Crystal; Space group; Theory; Result
AlBa₂GeP; P2₁/m, No. 11; r2SCAN+rVV10; "shortest Al–P distance 2.29 angstrom; shortest Al–Ge distance 2.55 angstrom; shortest Ba–P distance 3.09 angstrom"
Pd₁₃V₃; Amm2, No. 38; r2SCAN; "shortest V–Pd distance 2.63 angstrom; closest Pd–Pd contact distance 2.66 angstrom"
Mn₄CuO₈; C2/m, No. 12; r2SCAN+U; "shortest Mn–O distance 1.87 angstrom; shortest Cu–O distance 1.98 angstrom"
LaPdBi; F-43m; r2SCAN+rVV10; "shortest La–Pd distance 2.98 angstrom; shortest Pd–Bi distance 2.98 angstrom"
Ta3SBr4Cl3; P3m1; r2SCAN+rVV10; "shortest Ta–S distance 2.39 angstrom; shortest Ta–Cl distance 2.41 angstrom; shortest Ta–Br distance 2.67 angstrom"
Cu₈Ni; I4/mmm, No. 139; r2SCAN; "closest Cu–Cu contact distance 2.50 angstrom; shortest Ni–Cu distance 2.51 angstrom"
ordered In₁.₅Ga₀.₅Sn; Cmmm, No. 65; r2SCAN; "shortest In–Ga distance 2.89 angstrom; shortest Ga–Sn distance 3.04 angstrom; closest In–In contact distance 3.10 angstrom"
FeCaSi₄O₁₀; P4/ncc, No. 130; r2SCAN+U; "shortest Si–O distance 1.59 angstrom; shortest Fe–O distance 2.00 angstrom; shortest Ca–O distance 2.35 angstrom"
LiAc2MnO6; Fm-3m; r2SCAN+U; "shortest Mn–O distance 1.88 angstrom; shortest Li–O distance 2.02 angstrom; shortest Ac–O distance 2.76 angstrom"
Re₄YSi₂; P4₂/mnm, No. 136; r2SCAN; "shortest Re–Si distance 2.44 angstrom; shortest Y–Si distance 3.00 angstrom"
Ag₂AcLaGe₂; P3̄m1, No. 164; r2SCAN; "shortest Ag–Ge distance 2.64 angstrom; shortest La–Ag distance 3.31 angstrom; shortest Ac–Ge distance 3.42 angstrom"
MnPaSeS2; P21/m; r2SCAN; "shortest Mn–S distance 2.50 angstrom; shortest Mn–Se distance 2.67 angstrom; shortest Pa–S distance 2.75 angstrom"